Computed values

Crystal  Symmetry  System  Theory  Remark  Result
BaLa2Co  R3m  -  PBEsol  -  Debye temperature from elastic constants 127.8 K
Sr4Ag  R-3m  gold incorporated on the silver sublattice (Au_Ag), 1 of 7 replaced  HSE03  -  N(E) within ~0.4 eV of E_F 0.947 states/eV per atom
Ba2SrSeO6  Fm-3m  bromine incorporated on the oxygen sublattice (Br_O), 1 of 24 replaced  TM  doubtful: it includes the strain energy of another functional's geometry  energy of substitution 4.03 eV
Mn2ZrGe2  -  thin (100)-oriented layer, thickness ≈ 8 Å, indices referred to the ordered cell, Ti substituted for the outermost Mn  PBEsol  -  average nearest-neighbor distance 2.488 angstrom; out-of-plane distance between the outermost atoms 6.334 angstrom; nearest-neighbour distance from a substitution site to the rest of the slab 2.494 angstrom